First-principles data

Crystal	System	Functional	Remark	Molecular adsorption energy (negative if bound) [eV]
a-SiO<sub>2</sub> with an OH site density of 4.1 sites/nm²	tetraisopropoxohafnium adsorbed on a full inhibitor layer of acetic acid (bound by AcOH + OH* → C2H3O2* + H2O; 3.4 per nm²), simulation cell cross-section 1.45 nm²	ωB97M-V//r2SCAN+rVV10	not checked against measurements; one patch of a glass that a learned potential made; the slab has a lower form	-1.86
β-Si<sub>3</sub>N<sub>4</sub>(0001) with 6.0 × 10¹⁴ cm⁻² OH and 6.0 × 10¹⁴ cm⁻² NH	MoO2Cl2 adsorbed on a full inhibitor layer of bis(dimethylamino)dimethylsilane (bound by SiMe2(NMe2)2 + H* → SiC4H12N* + C2H7N; 2.0 per nm²), simulation cell cross-section 1.50 nm²	rev-vdW-DF2//r2SCAN+rVV10	not checked against measurements; the slab has a lower form	-0.54
bare W(110) surface	HfCl4 adsorbed on a full inhibitor layer of HCOOH (bound by HCOOH → CHO2* + ½ H2; 7.4 per nm²), simulation cell cross-section 1.48 nm²	r2SCAN+rVV10	not checked against measurements	-1.64
bare Ru(0001) surface	FC6H4NH2 adsorbed, simulation cell cross-section 1.01 nm²	RPBE//r2SCAN+rVV10	not checked against measurements	-0.71